## β-Si3N4(0001) with 6.0 NH2 and 6.0 NH per nm², etch step (*N)2(*NH)HfF + HCl(g) → (*N)2HfClF···*NH2 (HCl adding across the Hf-N back bond (to *NH); Hf in place of the reacting Si atom; the site also has a dative bond to *NH), 1.50 nm² cell
r2SCAN+rVV10 results
Δμ per cell along the outward normal (final minus initial surface, any gaseous product removed): -0.40 e Å

## 4H-silicon carbide, Ir_i defect, 4H polytype, charge +2, spin 1/2, about Cs symmetry, nucleus: Ir with 6 C at 2.17 to 2.36 Å and 5 Si at 2.18 to 2.63 Å, part of the defect and with the most spin
HSE06 results
remark: this charge is never the stable one; sensitive to the k-mesh
net unpaired spin inside the atomic Voronoi polyhedron: 0.467 electrons
PAW-sphere s spin population of the atom: 0.036 electrons
PAW-sphere p spin population of the atom: 0.002 electrons
d contribution to the site's PAW-sphere spin magnetisation: 0.470 electrons

## RuO3(OH) on the Al/Ru-terminated (110) surface of RuAl
rev-vdW-DF2 results
adsorbate net charge from Bader charge analysis: -3.61 e
work-function difference between the surface with and without the adsorbate, one adsorbate per 1.01 nm²: 0.10 eV
highest adsorbate normal-mode frequency (harmonic approximation): 3575 cm⁻¹

## the gas-phase ligand exchange TaHF4 + AlH3 → TaH2F3 + AlH2F
ωB97X-D3(BJ) results
reaction entropy change ΔS at 298 K and a pressure of 1 bar: 13.6 J/(mol K)
zero-point energy difference (products minus reactants): 5.1 kJ mol⁻¹